DFT (PBEsol) run on Ge3Si5 in P3m1 finished: E_form = 0.0 eV atom⁻¹
rev-vdW-DF2 run on Si4C3Ge in P3m1 finished: average volume per atom = 13 Å3/atom